Computed values

| formula | symmetry | functional | PDOS(EF) of molybdenum 4d orbitals per eV per atom of Mo |
|---|---|---|---|
| C14 MoBe2 | P63/mmc | DFT (r2SCAN) | 0.53 |